We ran HSE06 on Ti$_{6}$TeS (space group Pm) and found that its computed E$_{g}$ is 0.00 eV.

We ran GLLB-SC on CuInBr$_{4}$ (space group C2/m) ((100) in-plane biaxial strain of +2.4%) and found that its computed E$_{g}$ is 2.13 eV.